compound, space group, system, functional, γ_surf [J m⁻²]
Ga3N2P, C2, "(100) slab, 15.2 Å thin film", PET-MAD-S 1.6 (machine-learned potential), 0.92
BaPdS2, Cmcm, "(110) slab, 17.0 Å thin film", AM05, 0.40